Relaxed structures from a DFT study of Re on Al's site in InAl3As4 (P-43m)

They can include metastable forms and reference structures, such as a clean host or a free molecule. Learned potentials proposed many of the starting structures, and made any amorphous part.

A periodic cell (Al17As24In6Re, charge +4), relaxed in r2SCAN:
48
Lattice="-5.7807 -5.7807 5.7807 -5.7807 5.7807 5.7807 -5.7807 0 -11.5614" pbc="T T T"
As -7.199 1.589 -7.345
Al -8.619 -2.804 -5.846
In -11.503 0.045 -5.829
In -5.671 -0.056 -5.724
Al -8.72 2.978 -5.722
As -7.283 -1.507 -4.276
As -10.046 1.502 -4.277
As -10.154 -4.188 -4.206
As -13.029 -1.536 -4.211
Re -11.565 -2.861 -2.887
Al -8.613 0.047 -2.94
Al -2.888 -0.028 -2.891
Al -11.559 2.887 -2.895
Al -5.788 2.882 -2.858
As -10.102 -1.535 -1.558
As -7.278 -4.253 -1.527
As -4.262 -1.511 -1.507
As -13.078 1.51 -1.508
As -7.277 1.489 -1.486
As -10.051 4.242 -1.509
Al -8.617 -2.939 0.043
In -5.761 -0.021 -0.007
In -11.623 0.051 0.047
Al -8.649 2.87 0.014
As -10.052 -4.246 1.525
As -13.062 -1.497 1.527
As -7.278 -1.496 1.493
As -10.018 1.479 1.502
As -4.282 1.524 1.532
As -7.294 4.274 1.503
Al -2.931 -0.052 2.809
Al -5.779 -2.894 2.856
Al -8.674 -0.044 2.891
Al -11.521 2.88 2.877
Al -5.827 2.877 2.902
Al -14.41 -0.048 2.976
As -7.295 -4.24 4.255
As -10.065 -1.503 4.283
As -4.284 -1.503 4.259
As -7.326 1.475 4.283
As -4.289 4.271 4.276
Al -8.731 -2.94 5.737
In -5.894 5.726 5.715
In -11.579 -0.02 5.776
Al -8.695 2.869 5.77
As -10.071 1.491 7.27
As -7.289 4.245 7.29
Al -8.738 0.047 8.724

A periodic cell (Al17As24In6Re, charge +2, atomic moments summing to 1.7 μB), relaxed in r2SCAN with forces of up to 0.12 eV/Å left:
48
Lattice="-5.7807 -5.7807 5.7807 -5.7807 5.7807 5.7807 -5.7807 0 -11.5614" pbc="T T T"
As -7.262 1.538 -7.312
Al -8.649 -2.83 -5.812
In -11.528 0.022 -5.807
In -5.71 -0.016 -5.766
Al -8.696 2.948 -5.749
As -7.276 -1.493 -4.288
As -10.058 1.511 -4.282
As -10.089 -4.237 -4.24
As -13.053 -1.528 -4.24
Re -11.567 -2.88 -2.887
Al -8.635 0.038 -2.94
Al -2.891 -0.013 -2.89
Al -11.564 2.898 -2.891
Al -5.782 2.885 -2.871
Al -14.491 0.036 -2.839
As -7.262 -4.273 -1.506
As -10.073 -1.531 -1.54
As -4.267 -1.516 -1.512
As -13.072 1.516 -1.497
As -7.287 1.495 -1.499
As -10.048 4.258 -1.508
Al -8.634 -2.939 0.025
In -11.598 0.024 0.022
In -5.778 -0.022 -0.017
In -0.071 -0.013 -0.019
Al -8.659 2.879 0.005
As -10.053 -4.264 1.518
As -13.065 -1.496 1.52
As -7.288 -1.502 1.494
As -10.037 1.486 1.497
As -4.304 1.506 1.508
As -7.293 4.27 1.509
Al -2.915 -0.015 2.833
Al -5.783 -2.895 2.87
Al -14.428 -0.014 2.949
Al -8.673 -0.024 2.89
Al -11.542 2.885 2.876
Al -5.806 2.885 2.904
As -7.292 -4.263 4.263
As -10.053 -1.508 4.284
As -4.28 -1.498 4.262
As -7.308 1.484 4.285
As -4.291 4.285 4.289
Al -8.71 -2.942 5.759
In -11.563 -0.021 5.789
Al -8.685 2.878 5.777
As -10.06 1.493 7.279
As -7.295 4.26 7.287

A periodic cell (Al17As24In6Re), relaxed in r2SCAN with forces of up to 0.14 eV/Å left:
48
Lattice="-5.7807 -5.7807 5.7807 -5.7807 5.7807 5.7807 -5.7807 0 -11.5614" pbc="T T T"
In -5.78 -0.003 -11.543
As -10.052 -1.506 -7.274
As -7.266 1.52 -7.293
As -10.058 4.272 -7.271
Al -8.658 -2.879 -5.775
In -11.558 -0.013 -5.766
In -5.761 -0.006 -5.779
Al -8.672 2.9 -5.761
As -7.269 -1.506 -4.269
As -10.053 1.501 -4.27
As -13.063 4.267 -4.264
As -10.066 -4.256 -4.236
As -13.042 -1.541 -4.23
Re -11.558 -2.9 -2.876
Al -14.45 0.003 -2.858
Al -8.657 0.004 -2.899
Al -2.881 -0.009 -2.88
Al -11.556 2.886 -2.88
Al -5.769 2.879 -2.882
As -7.26 -4.292 -1.485
As -10.066 -1.545 -1.528
As -4.263 -1.52 -1.498
As -13.058 1.505 -1.486
As -7.28 1.496 -1.497
As -10.043 4.261 -1.496
Al -8.652 -2.914 0.013
In -11.551 -0.013 0.002
In -5.779 -0.021 -0.001
Al -8.661 2.88 0.011
As -10.043 -4.285 1.515
As -13.055 -1.506 1.517
As -7.282 -1.516 1.513
As -10.046 1.492 1.511
As -4.286 1.488 1.507
As -7.276 4.265 1.517
Al -5.773 -2.901 2.901
Al -14.435 -0.01 2.916
Al -8.662 -0.013 2.898
Al -2.892 -0.009 2.889
Al -11.55 2.878 2.897
Al -5.777 2.878 2.905
As -7.28 -4.284 4.285
As -10.037 -1.521 4.285
As -7.283 1.491 4.29
Al -8.669 -2.918 5.79
In -11.54 -0.022 5.794
Al -8.663 2.88 5.793
As -10.045 1.494 7.298

A periodic cell (Al17As24In6Re, atomic moments summing to 1.6 μB), relaxed in r2SCAN with forces of up to 0.12 eV/Å left:
48
Lattice="-5.7807 -5.7807 5.7807 -5.7807 5.7807 5.7807 -5.7807 0 -11.5614" pbc="T T T"
As -7.302 -1.492 -10.038
As -10.065 -1.52 -7.266
As -7.362 1.552 -7.307
Al -8.617 -2.876 -5.799
In -5.758 0.048 -5.837
Al -8.728 2.903 -5.758
In -11.584 -5.732 -5.728
In -11.573 -0.052 -5.735
As -7.244 -1.473 -4.312
As -10.077 1.49 -4.262
As -9.987 -4.226 -4.246
As -13.114 -1.553 -4.204
Re -11.566 -2.929 -2.888
Al -8.633 0.012 -2.916
Al -2.89 0 -2.89
Al -11.565 2.894 -2.89
As -10.011 -1.559 -1.577
As -7.241 -4.278 -1.508
As -4.27 -1.512 -1.511
As -13.054 1.493 -1.517
As -7.277 1.517 -1.515
As -10.042 4.286 -1.524
In -11.551 -0.049 -0.053
Al -8.631 -2.906 -0.006
In -5.793 -0.009 -0.016
Al -8.672 2.894 -0.011
As -10.039 -4.27 1.491
As -13.059 -1.514 1.483
As -7.287 -1.501 1.507
As -10.051 1.479 1.473
As -4.321 1.503 1.51
As -7.291 4.272 1.508
Al -11.552 -2.891 2.874
Al -5.797 -2.89 2.904
Al -14.401 -0.002 2.891
Al -8.672 -0.001 2.891
Al -2.943 -0.003 2.892
Al -11.542 2.89 2.86
Al -5.806 2.889 2.92
As -7.306 -4.268 4.291
As -10.056 -1.507 4.269
As -7.295 1.479 4.31
As -4.322 4.302 4.312
Al -8.711 -2.904 5.789
In -11.547 -0.01 5.791
Al -8.674 2.895 5.793
As -10.069 1.518 7.297
Al -8.715 0.012 8.698

A periodic cell (Al17As24In6Re, charge -2), relaxed in r2SCAN:
48
Lattice="-5.7807 -5.7807 5.7807 -5.7807 5.7807 5.7807 -5.7807 0 -11.5614" pbc="T T T"
As -7.288 -1.484 -10.022
Al -8.71 0.003 -8.624
As -7.354 1.547 -7.29
As -10.044 -1.532 -7.233
Al -8.602 -2.917 -5.762
In -5.802 0.034 -5.828
Al -8.726 2.864 -5.777
In -11.52 -5.741 -5.714
In -11.597 -0.08 -5.698
As -7.235 -1.504 -4.271
As -9.983 -4.223 -4.24
As -13.054 -1.605 -4.163
As -10.063 1.469 -4.243
Re -11.559 -2.995 -2.872
Al -14.452 -0.035 -2.884
Al -8.651 -0.034 -2.875
Al -2.883 0.014 -2.88
Al -11.557 2.868 -2.88
As -10.043 -1.608 -1.599
As -7.235 -4.288 -1.497
As -4.262 -1.502 -1.491
As -13.044 1.469 -1.513
As -7.282 1.523 -1.507
As -10.039 4.292 -1.519
In -11.499 -0.079 -0.068
Al -8.643 -2.887 -0.026
In -5.797 0 0.001
Al -8.675 2.908 -0.002
As -10.035 -4.277 1.487
As -13.062 -1.523 1.468
As -7.284 -1.508 1.525
As -10.052 1.498 1.495
As -4.311 1.495 1.521
As -7.281 4.286 1.511
Al -11.551 -2.888 2.868
Al -5.779 -2.892 2.93
Al -14.401 0.005 2.866
Al -8.661 0.023 2.901
Al -11.531 2.887 2.891
Al -5.797 2.886 2.912
As -7.294 -4.277 4.315
As -10.039 -1.513 4.273
As -7.272 1.496 4.309
As -4.312 4.273 4.292
Al -8.679 -2.885 5.83
In -11.523 -0.002 5.795
Al -8.649 2.905 5.806
As -10.044 1.52 7.309

A periodic cell (Al17As24In6Re, charge -2, atomic moments summing to 1.2 μB), relaxed in r2SCAN with forces of up to 0.10 eV/Å left:
48
Lattice="-5.7807 -5.7807 5.7807 -5.7807 5.7807 5.7807 -5.7807 0 -11.5614" pbc="T T T"
As -7.278 -1.469 -10.043
Al -8.669 0.046 -8.645
As -10.025 -1.505 -7.281
As -7.309 1.587 -7.281
In -11.511 -5.738 -5.756
Al -8.627 -2.924 -5.808
In -5.832 0.043 -5.808
Al -8.716 2.853 -5.755
As -10.034 -4.191 -4.279
As -7.274 -1.519 -4.279
As -10.093 1.459 -4.256
Re -11.563 -2.901 -2.891
Al -5.785 -2.89 -2.882
Al -14.432 -0.052 -2.907
Al -8.695 -0.051 -2.876
Al -2.893 0.006 -2.889
Al -11.564 2.876 -2.892
Al -5.808 2.897 -2.923
As -7.275 -4.272 -1.476
As -10.037 -1.608 -1.505
As -4.277 -1.5 -1.494
As -13.035 1.461 -1.527
As -7.307 1.51 -1.518
As -10.068 4.309 -1.518
Al -8.648 -2.876 0.042
In -11.517 -0.07 -0.031
In -5.804 0.009 -0.002
Al -8.692 2.913 -0.018
As -10.059 -4.283 1.508
As -13.099 -1.5 1.493
As -10.066 1.521 1.497
As -4.29 1.512 1.482
As -7.287 4.283 1.495
As -7.266 -1.49 1.552
Al -5.762 -2.884 2.921
Al -14.457 0.046 2.865
Al -8.674 0.034 2.893
Al -5.783 2.891 2.886
As -10.081 -1.498 4.23
As -7.287 -4.283 4.274
As -7.281 1.52 4.289
As -4.289 4.259 4.278
Al -8.694 -2.877 5.741
In -5.823 -0.075 5.804
In -11.537 0.006 5.782
Al -8.656 2.913 5.802
As -7.305 -1.606 7.285
As -10.04 1.512 7.301

A periodic cell (Al17As24In6Re, charge -4), relaxed in r2SCAN with forces of up to 0.13 eV/Å left:
48
Lattice="-5.7807 -5.7807 5.7807 -5.7807 5.7807 5.7807 -5.7807 0 -11.5614" pbc="T T T"
As -7.282 -1.469 -10.036
Al -8.666 0.032 -8.602
As -7.287 1.642 -7.357
As -10.041 -1.489 -7.203
In -5.849 0.06 -5.87
In -11.446 -5.702 -5.674
Al -8.687 -2.907 -5.667
Al -8.724 2.826 -5.747
As -7.231 -1.48 -4.271
As -10.119 1.445 -4.239
As -10.143 -4.081 -4.077
As -13.095 -1.603 -4.141
Al -8.59 0.029 -2.892
Al -2.882 0.031 -2.886
Al -11.584 2.884 -2.854
Re -11.494 -2.609 -2.618
As -7.226 -4.274 -1.499
As -4.273 -1.48 -1.505
As -13.145 1.565 -1.496
As -7.238 1.591 -1.513
As -10.05 4.31 -1.513
As -9.7 -1.376 -1.326
In -12.144 -0.75 -0.743
In -5.82 0.007 -0.004
Al -8.746 2.862 0.032
Al -8.538 -2.9 0.058
As -10.211 1.386 1.347
As -10.043 -4.267 1.477
As -4.297 1.502 1.507
As -7.304 4.273 1.511
As -13.142 -1.517 1.552
As -7.24 -1.473 1.607
Al -8.731 0.111 2.828
Al -11.485 2.863 2.834
Al -11.532 -2.824 2.855
Al -14.47 0.081 2.861
Al -5.778 2.909 2.91
Al -5.756 -2.86 2.973
As -7.267 -4.287 4.313
As -10.008 -1.485 4.251
As -7.304 1.538 4.282
As -4.294 4.287 4.295
Al -8.652 -2.868 5.807
In -11.554 -0.031 5.762
Al -8.669 2.931 5.802
In -5.904 -0.081 5.854
As -10.104 1.542 7.277
Al -8.696 0.027 8.645

A periodic cell (Al17As24In6Re, charge -4, atomic moments summing to 1.3 μB), relaxed in r2SCAN with forces of up to 0.12 eV/Å left:
48
Lattice="-5.7807 -5.7807 5.7807 -5.7807 5.7807 5.7807 -5.7807 0 -11.5614" pbc="T T T"
As -7.278 -1.466 -10.023
Al -8.664 0.024 -8.584
As -7.317 1.584 -7.263
As -10.053 -1.494 -7.208
In -5.844 0.021 -5.833
In -11.467 -5.713 -5.687
Al -8.681 -2.893 -5.679
Al -8.733 2.826 -5.701
As -13.089 -1.539 -4.167
As -7.248 -1.491 -4.235
As -10.139 1.445 -4.221
As -10.103 -4.133 -4.118
Al -8.61 0.043 -2.86
Al -2.875 0.039 -2.883
Al -11.584 2.879 -2.839
Re -11.563 -2.714 -2.68
As -7.239 -4.279 -1.48
As -15.828 -1.476 -1.478
As -4.271 -1.472 -1.507
As -13.121 1.556 -1.48
As -7.229 1.597 -1.5
As -10.047 4.302 -1.505
As -9.748 -1.443 -1.405
In -12.17 -0.824 -0.808
In -5.801 0.022 0.005
Al -8.738 2.864 0.047
Al -8.57 -2.878 0.054
As -10.216 1.395 1.35
As -10.041 -4.272 1.484
As -4.271 1.515 1.517
As -7.288 4.289 1.51
As -13.108 -1.518 1.55
As -7.247 -1.459 1.592
Al -8.726 0.134 2.821
Al -11.516 -2.832 2.863
Al -14.459 0.054 2.874
Al -11.496 2.849 2.85
Al -5.761 2.934 2.906
Al -5.76 -2.848 2.957
As -9.995 -1.474 4.243
As -7.264 -4.268 4.315
As -7.3 1.578 4.252
Al -8.641 -2.836 5.808
In -5.912 -0.05 5.819
In -11.54 -0.022 5.76
Al -8.66 2.949 5.791
As -10.101 1.569 7.265
Al -8.693 0.066 8.636

A periodic cell (Al17As24In6Re, charge -3, atomic moments summing to 0.7 μB), relaxed in r2SCAN with forces of up to 0.13 eV/Å left:
48
Lattice="-5.7807 -5.7807 5.7807 -5.7807 5.7807 5.7807 -5.7807 0 -11.5614" pbc="T T T"
As -7.279 -1.469 -10.022
Al -8.666 0.034 -8.607
As -7.323 1.623 -7.288
As -10.041 -1.483 -7.215
In -5.817 0.045 -5.859
In -11.497 -5.707 -5.688
Al -8.664 -2.881 -5.691
Al -8.75 2.844 -5.696
As -7.226 -1.466 -4.265
As -13.13 -1.543 -4.157
As -10.131 1.442 -4.215
As -10.102 -4.13 -4.136
Al -8.59 0.036 -2.873
Al -2.873 0.035 -2.88
Al -11.578 2.888 -2.84
Re -11.562 -2.684 -2.687
As -7.218 -4.273 -1.494
As -15.852 -1.473 -1.462
As -4.26 -1.477 -1.505
As -13.121 1.555 -1.485
As -7.239 1.586 -1.502
As -10.032 4.304 -1.513
As -9.741 -1.439 -1.385
In -12.163 -0.8 -0.79
In -5.804 0.01 -0.006
Al -8.542 -2.897 0.06
Al -8.737 2.859 0.05
As -10.212 1.387 1.346
As -10.034 -4.269 1.482
As -13.111 -1.515 1.547
As -4.293 1.507 1.517
As -7.293 4.281 1.518
As -7.248 -1.461 1.588
Al -8.733 0.117 2.825
Al -11.475 2.862 2.835
Al -11.523 -2.839 2.864
Al -14.443 0.064 2.875
Al -5.775 2.92 2.922
Al -5.761 -2.847 2.953
As -7.269 -4.261 4.314
As -10.003 -1.483 4.254
As -7.3 1.537 4.286
Al -8.666 -2.863 5.809
In -5.888 -0.067 5.838
In -11.545 -0.03 5.767
Al -8.663 2.936 5.801
As -10.107 1.56 7.271
Al -8.724 0.067 8.663

A periodic cell (Al17As24In6Re, charge -3, atomic moments summing to 2.2 μB), relaxed in r2SCAN with forces of up to 0.11 eV/Å left:
48
Lattice="-5.7807 -5.7807 5.7807 -5.7807 5.7807 5.7807 -5.7807 0 -11.5614" pbc="T T T"
As -7.285 -1.476 -10.032
Al -8.667 0.011 -8.595
As -10.062 -1.505 -7.217
As -7.327 1.543 -7.25
In -5.808 0.015 -5.817
In -11.491 -5.726 -5.703
Al -8.697 -2.899 -5.677
Al -8.71 2.843 -5.705
As -7.24 -1.497 -4.244
As -10.115 1.476 -4.212
As -10.137 -4.146 -4.136
Al -2.881 0.023 -2.884
Al -8.578 0.063 -2.869
Al -11.589 2.888 -2.835
Re -11.559 -2.64 -2.626
As -7.245 -4.272 -1.51
As -15.822 -1.479 -1.479
As -4.282 -1.481 -1.504
As -13.128 1.564 -1.478
As -7.233 1.604 -1.485
As -10.039 4.289 -1.496
As -9.71 -1.445 -1.421
In -12.132 -0.763 -0.753
In -5.788 0.027 0.013
Al -8.557 -2.886 0.064
Al -8.748 2.847 0.069
As -10.229 1.358 1.324
As -10.039 -4.267 1.493
As -4.265 1.525 1.532
As -7.286 4.288 1.499
As -13.11 -1.506 1.563
As -7.257 -1.452 1.593
Al -8.738 0.136 2.817
Al -11.48 2.831 2.825
Al -5.776 -2.856 2.945
Al -11.526 -2.834 2.868
Al -14.485 0.059 2.87
Al -5.774 2.929 2.917
As -10.003 -1.472 4.233
As -7.276 -4.275 4.309
As -7.29 1.537 4.279
In -11.546 -0.014 5.748
Al -8.659 -2.844 5.792
In -5.849 -0.03 5.834
Al -8.668 2.929 5.788
As -7.336 -1.506 7.336
As -10.107 1.558 7.269
Al -8.692 0.067 8.639

A periodic cell (Al17As24In6Re, charge -1, atomic moments summing to 0.6 μB), relaxed in r2SCAN with forces of up to 0.13 eV/Å left:
48
Lattice="-5.7807 -5.7807 5.7807 -5.7807 5.7807 5.7807 -5.7807 0 -11.5614" pbc="T T T"
As -7.285 -1.496 -10.031
Al -8.697 -0.006 -8.642
As -10.053 -1.523 -7.25
As -7.333 1.542 -7.291
Al -8.618 -2.899 -5.775
In -5.787 0.029 -5.817
Al -8.71 2.879 -5.762
In -11.536 -5.753 -5.728
In -11.584 -0.055 -5.723
As -7.245 -1.498 -4.277
As -10.066 1.483 -4.251
As -9.997 -4.239 -4.246
As -13.063 -1.572 -4.192
Re -11.554 -2.954 -2.879
Al -14.457 -0.014 -2.872
Al -8.65 -0.015 -2.887
Al -2.881 0.002 -2.879
Al -11.556 2.881 -2.879
As -10.042 -1.575 -1.564
As -7.245 -4.292 -1.489
As -4.262 -1.512 -1.495
As -13.045 1.485 -1.505
As -7.277 1.51 -1.505
As -10.04 4.281 -1.509
Al -8.645 -2.899 -0.007
In -11.521 -0.053 -0.042
In -5.789 -0.012 0.001
Al -8.669 2.892 0.001
As -10.037 -4.283 1.498
As -13.054 -1.518 1.489
As -7.284 -1.513 1.521
As -10.049 1.491 1.5
As -4.299 1.49 1.515
As -7.279 4.273 1.514
Al -11.548 -2.897 2.878
Al -5.782 -2.897 2.92
Al -14.409 -0.005 2.886
Al -8.663 0.003 2.901
Al -11.542 2.882 2.891
Al -5.786 2.882 2.912
As -7.29 -4.281 4.305
As -10.04 -1.519 4.277
As -7.277 1.49 4.304
As -4.299 4.277 4.296
Al -8.678 -2.897 5.812
In -11.53 -0.013 5.796
Al -8.656 2.893 5.803
As -10.05 1.511 7.307

A periodic cell (Al17As24In6Re, charge -1, atomic moments summing to 2.2 μB), relaxed in r2SCAN:
48
Lattice="-5.7807 -5.7807 5.7807 -5.7807 5.7807 5.7807 -5.7807 0 -11.5614" pbc="T T T"
As -7.27 -1.48 -10.03
Al -8.667 0.041 -8.648
As -10.017 -1.51 -7.274
As -10.069 4.257 -7.259
As -7.32 1.579 -7.247
Al -8.602 -2.918 -5.818
In -11.583 -0.077 -5.752
In -5.797 0.036 -5.796
In -11.527 -5.745 -5.748
Al -8.723 2.862 -5.722
As -10.007 -4.202 -4.29
As -7.255 -1.522 -4.283
As -10.082 1.444 -4.236
Re -11.553 -2.896 -2.879
Al -14.446 -0.057 -2.892
Al -8.662 -0.058 -2.869
Al -2.881 -0.012 -2.88
Al -11.555 2.873 -2.88
Al -5.802 2.887 -2.906
As -7.256 -4.276 -1.469
As -9.992 -1.606 -1.462
As -4.262 -1.515 -1.486
As -13.027 1.447 -1.523
As -7.294 1.499 -1.505
As -10.055 4.298 -1.511
In -11.521 -0.072 -0.012
In -5.789 -0.007 0.001
Al -8.68 2.899 -0.007
Al -8.616 -2.903 0.074
As -10.049 -4.288 1.526
As -13.089 -1.504 1.51
As -10.051 1.501 1.502
As -4.288 1.505 1.494
As -7.28 4.268 1.507
As -7.248 -1.498 1.56
Al -5.747 -2.895 2.925
Al -14.439 0.041 2.892
Al -8.663 0.016 2.902
Al -11.546 2.883 2.9
Al -5.781 2.882 2.904
As -10.077 -1.503 4.241
As -7.279 -4.288 4.277
As -7.275 1.499 4.304
Al -8.709 -2.903 5.731
In -11.533 -0.008 5.798
Al -8.647 2.899 5.812
As -7.332 -1.605 7.267
As -10.033 1.5 7.308

A periodic cell (Al17As24In6Re, charge +1, atomic moments summing to 0.9 μB), relaxed in r2SCAN with forces of up to 0.11 eV/Å left:
48
Lattice="-5.7807 -5.7807 5.7807 -5.7807 5.7807 5.7807 -5.7807 0 -11.5614" pbc="T T T"
As -7.279 1.536 -7.312
As -10.067 4.287 -7.27
Al -8.663 -2.853 -5.801
In -11.54 -0.001 -5.786
In -5.736 -0.001 -5.781
Al -8.684 2.926 -5.758
As -7.28 -1.49 -4.292
As -10.062 1.511 -4.281
As -10.071 -4.241 -4.24
As -13.062 -1.531 -4.233
Re -11.566 -2.887 -2.886
Al -14.474 0.026 -2.856
Al -8.652 0.027 -2.924
Al -2.891 -0.008 -2.89
Al -11.564 2.898 -2.891
Al -5.777 2.887 -2.878
As -7.267 -4.276 -1.502
As -10.064 -1.534 -1.546
As -4.272 -1.516 -1.513
As -13.069 1.516 -1.499
As -7.286 1.5 -1.506
As -10.049 4.266 -1.507
Al -8.651 -2.919 0.012
In -11.587 0.002 0.001
In -5.781 -0.015 -0.015
In -0.043 0.001 -0.002
Al -8.664 2.882 0.001
As -10.053 -4.27 1.512
As -13.064 -1.499 1.516
As -7.29 -1.502 1.496
As -1.513 -1.511 1.506
As -10.046 1.485 1.492
As -4.298 1.504 1.503
As -7.29 4.269 1.51
Al -5.788 -2.893 2.877
Al -14.437 -0.004 2.924
Al -8.673 -0.016 2.89
Al -2.906 -0.005 2.858
Al -11.553 2.885 2.874
Al -5.795 2.884 2.906
As -7.291 -4.27 4.269
As -10.051 -1.508 4.283
As -4.281 -1.501 4.264
As -7.3 1.484 4.29
Al -8.691 -2.921 5.771
In -11.56 -0.015 5.789
Al -8.68 2.882 5.781
As -10.06 1.499 7.286

A periodic cell (Al17As24In6Re, charge +1, atomic moments summing to 2.4 μB), relaxed in r2SCAN with forces of up to 0.11 eV/Å left:
48
Lattice="-5.7807 -5.7807 5.7807 -5.7807 5.7807 5.7807 -5.7807 0 -11.5614" pbc="T T T"
As -7.303 -1.498 -10.036
As -10.064 -1.518 -7.266
As -7.361 1.553 -7.313
Al -8.606 -2.856 -5.806
In -5.733 0.045 -5.832
Al -8.739 2.923 -5.752
In -11.567 -0.04 -5.748
As -7.235 -1.472 -4.315
As -10.076 1.49 -4.267
As -9.987 -4.227 -4.24
Re -11.566 -2.904 -2.89
Al -8.612 0.026 -2.939
Al -2.89 -0.004 -2.89
Al -11.564 2.897 -2.89
As -9.99 -1.552 -1.567
As -7.233 -4.276 -1.514
As -4.266 -1.513 -1.512
As -13.054 1.494 -1.512
As -7.277 1.51 -1.512
As -10.04 4.279 -1.526
Al -8.609 -2.929 0.008
In -11.556 -0.037 -0.039
In -5.789 -0.018 -0.018
In -0.047 0.046 0.047
Al -8.666 2.89 -0.008
As -10.04 -4.264 1.497
As -13.059 -1.513 1.484
As -7.284 -1.501 1.506
As -10.042 1.474 1.472
As -4.33 1.504 1.515
As -7.295 4.271 1.509
Al -11.555 -2.894 2.881
Al -5.794 -2.891 2.898
Al -14.389 -0.014 2.916
Al -8.672 -0.01 2.891
Al -2.954 -0.013 2.867
Al -11.528 2.888 2.858
Al -5.818 2.888 2.922
As -7.306 -4.262 4.286
As -10.061 -1.506 4.271
As -7.303 1.474 4.312
As -4.331 4.305 4.315
Al -8.735 -2.926 5.774
In -11.551 -0.017 5.794
Al -8.679 2.891 5.791
As -7.358 -1.543 7.348
As -10.07 1.513 7.294
Al -8.736 0.028 8.721

A periodic cell (Al17As24In6Re, charge +3, atomic moments summing to 0.9 μB), relaxed in r2SCAN with forces of up to 0.14 eV/Å left:
48
Lattice="-5.7807 -5.7807 5.7807 -5.7807 5.7807 5.7807 -5.7807 0 -11.5614" pbc="T T T"
As -7.255 1.57 -7.35
As -10.059 4.277 -7.28
Al -8.642 -2.82 -5.84
In -11.507 0.02 -5.815
In -5.685 -0.035 -5.748
Al -8.693 2.955 -5.734
As -7.283 -1.499 -4.291
As -10.053 1.508 -4.285
As -10.087 -4.206 -4.217
As -13.06 -1.551 -4.217
Re -11.562 -2.877 -2.893
Al -8.622 0.047 -2.946
Al -2.884 -0.023 -2.892
Al -11.559 2.889 -2.895
Al -5.781 2.883 -2.866
As -10.063 -1.547 -1.568
As -7.27 -4.268 -1.518
As -4.256 -1.525 -1.517
As -13.07 1.512 -1.505
As -7.275 1.489 -1.499
As -10.05 4.246 -1.51
In -0.091 -0.039 -0.052
Al -8.623 -2.944 0.031
In -11.612 0.024 0.024
In -5.766 -0.03 -0.023
Al -8.652 2.869 0.001
As -10.052 -4.26 1.521
As -13.063 -1.498 1.526
As -7.28 -1.502 1.487
As -10.02 1.471 1.491
As -4.288 1.508 1.516
As -7.295 4.261 1.507
Al -2.91 -0.035 2.817
Al -5.781 -2.896 2.855
Al -8.673 -0.049 2.889
Al -11.532 2.874 2.868
Al -5.811 2.872 2.906
Al -14.425 -0.032 2.959
As -4.279 -1.502 4.248
As -7.287 -4.254 4.255
As -10.06 -1.511 4.285
As -7.32 1.467 4.285
Al -8.718 -2.945 5.745
In -11.571 -0.027 5.787
Al -8.685 2.866 5.776
As -10.067 1.488 7.272
As -7.285 4.248 7.282
Al -8.719 0.046 8.717

A periodic cell (Al35As48In12Re, charge +2, atomic moments summing to 1.6 μB), relaxed in r2SCAN with forces of up to 0.13 eV/Å left:
96
Lattice="5.7807 11.5614 5.7807 5.7807 5.7807 -11.5614 -5.7807 11.5614 -5.7807" pbc="T T T"
As 1.478 18.893 -15.795
Al 2.914 17.317 -14.402
As 4.264 13.063 -13.065
As 1.502 15.827 -13.058
As 4.263 24.622 -13.069
In -0.012 11.57 -11.558
Al 2.898 14.45 -11.544
In 0.046 17.325 -11.525
Al 2.917 20.19 -11.531
As -1.514 15.844 -10.063
As 4.278 15.847 -10.06
As 4.277 21.626 -10.064
As 4.325 10.009 -10.005
As 1.512 13.059 -10.049
As 7.29 13.091 -10.049
As 1.508 18.855 -10.034
As 7.292 24.63 -10.043
Re 5.782 8.662 -8.664
Al 0.005 14.465 -8.662
Al 5.782 14.475 -8.67
Al 2.9 17.337 -8.66
Al 0.001 20.237 -8.654
Al 5.782 20.229 -8.669
Al 2.889 23.106 -8.665
Al 5.782 26.003 -8.669
Al 2.87 11.586 -8.616
As 4.299 7.326 -7.32
As 7.244 10.017 -7.329
As 1.488 10.063 -7.281
As -1.521 13.075 -7.287
As 4.27 13.096 -7.292
As 1.501 15.846 -7.279
As 7.285 15.848 -7.281
As 4.262 18.867 -7.291
As 1.5 21.618 -7.278
As 7.285 21.628 -7.272
As 4.267 24.633 -7.297
Al -2.896 8.672 -5.768
Al 2.865 8.728 -5.752
In -0.001 11.593 -5.771
In 5.726 11.604 -5.754
Al 8.662 14.448 -5.792
Al -2.867 14.512 -5.808
Al 2.886 14.472 -5.769
In 11.509 17.33 -5.813
In 0.011 17.373 -5.784
In 5.765 17.354 -5.794
Al 2.885 20.239 -5.771
Al 8.643 20.19 -5.803
As 1.504 7.292 -4.288
As -1.504 10.071 -4.282
As 4.28 10.06 -4.262
As 1.52 13.074 -4.272
As 7.3 13.058 -4.278
As -1.487 15.841 -4.28
As 4.282 15.849 -4.276
As 10.06 15.827 -4.281
As 1.511 18.857 -4.26
As 7.275 18.857 -4.267
As 4.271 21.628 -4.271
Al 2.896 5.8 -2.898
Al 0.006 8.685 -2.884
Al 2.891 11.573 -2.878
Al 0.018 14.455 -2.891
Al 5.781 14.456 -2.9
Al 2.889 17.34 -2.886
Al 8.647 17.315 -2.938
Al -0.008 20.236 -2.891
Al 5.761 20.239 -2.887
Al 2.881 23.126 -2.893
As 1.502 4.286 -1.519
As 4.264 7.298 -1.507
As 1.505 10.065 -1.504
As -1.498 13.077 -1.512
As 4.278 13.081 -1.51
As 1.508 15.838 -1.505
As 7.288 15.849 -1.503
As 4.258 18.865 -1.509
As 1.505 21.627 -1.491
In 0.053 5.826 -0.028
Al 2.899 8.69 -0.002
In 0.011 11.569 0.009
In 5.779 11.574 0
Al 2.894 14.456 -0.002
Al 8.67 14.45 -0.008
In 0.009 17.348 -0.003
In 5.766 17.356 -0.013
As 4.279 10.065 1.506
As 1.512 13.079 1.508
As 7.292 13.079 1.507
As 4.28 15.842 1.498
Al 2.914 5.803 2.838
Al 2.88 11.556 2.881
Al 5.783 14.459 2.873
Al 2.891 17.327 2.889
As 4.269 13.082 4.253
